Computed values

At the r²SCAN, Reuss's bound at 300 K level, Pb₃GeO₅ (P2₁) shows a Reuss bulk modulus at 300 K by r2SCAN of 27.9 GPa.
At the r²SCAN, Reuss's bound at 300 K level, SrRh5As2 (Immm) shows a Reuss bulk modulus at 300 K by r2SCAN of 143.4 GPa.
According to r²SCAN, Reuss's bound at 300 K, GdScO₃ (Pnma) has a Reuss bulk modulus at 300 K by r2SCAN of 168.8 GPa.
At the r²SCAN, Reuss's bound at 300 K level, ScAlB₃ (Cmcm) shows a Reuss bulk modulus at 300 K by r2SCAN of 177.7 GPa.